Simulation summary

| crystal | space group | case | functional | surface energy γ [J/m2] |
|---|---|---|---|---|
| Ag-Al compound Ag₇Al | I4/mmm | (100) surface, film thickness 10.1 Å | GGA-PBEsol | 1.19 |